DFT results

| Formula | Space group | Functional | Formation energy [eV per atom] |
|---|---|---|---|
| La₂ScRh₃As₄ | P4̄m2, tetragonal | r²SCAN | -1.16 |
| EuScAs | I4/mmm, tetragonal | r²SCAN | -1.17 |